single Cu adatom at a close-packed step on Cu(100) with Ru in every other edge site | RPBE (remark: the added element's arrangement is assumed) | E(step foot) − E(terrace): -0.411 eV